Calculated properties

r2SCAN+rVV10 gives a free-standing (010) slab of polar orthorhombic (Pca21) HfO$_2$ with 6 cation layers (polar axis ∥ c, double-sided HCl adsorption at 1 per 26 Å² per face) (remark: not checked against measurements) a projection of the mid-slab polar displacement onto its bulk direction, normalized by the bulk magnitude of 108 %, a magnitude of the in-plane relative cation–anion displacement in the middle of the slab of 0.311 Å and a magnitude of the out-of-plane cation–anion polar displacement at the film center of 0.000 Å.

r2SCAN+rVV10 predicts that a free-standing (101) slab of polar orthorhombic (Pca21) Hf$_{0.5}$Zr$_{0.5}$O$_2$ with 8 cation layers (polar along c, Hf and Zr ordered in alternate layers, positive face carrying 1 extra OH⁻ and negative face 1 extra H⁺ per 37 Å²) (remark: not checked against measurements) has a projection of the mid-slab polar displacement onto its bulk direction, normalized by the bulk magnitude of 113 %, a magnitude of the in-plane relative cation–anion displacement in the middle of the slab of 0.232 Å and a surface-normal component of the polar displacement at mid-thickness (cations vs. anions, toward the positive face) of 0.229 Å.

r2SCAN+rVV10 predicts that a free-standing (111) film of 5 cation layers cut from cubic P-43m ZrO2 (at -6% biaxial strain, bare, held to its symmetry) (remark: not checked against measurements; keeps its phase only while its symmetry is held) has a projection of the mid-slab polar displacement onto its bulk direction, normalized by the bulk magnitude of 10 %.

r2SCAN+rVV10 gives a free-standing (11-20) film of 7 cation layers cut from wurtzite (P63mc) GaN (bare) (remark: not checked against measurements) a projection of the mid-slab polar displacement onto its bulk direction, normalized by the bulk magnitude of 102 %, a magnitude of the in-plane relative cation–anion displacement in the middle of the slab of 0.653 Å and a magnitude of the out-of-plane cation–anion polar displacement at the film center of 0.000 Å.

r2SCAN+rVV10 predicts that a free-standing (0001) film of 6 cation layers cut from wurtzite (P63mc) AlN (2×2 cell, with 2 × (Cl⁻ added on the positive face and H⁺ added on the negative face) per 33 Å² cell) (remark: not checked against measurements) has a projection of the mid-slab polar displacement onto its bulk direction, normalized by the bulk magnitude of 80 %, a magnitude of the in-plane relative cation–anion displacement in the middle of the slab of 0.000 Å and a surface-normal component of the polar displacement at mid-thickness (cations vs. anions, toward the positive face) of 0.469 Å.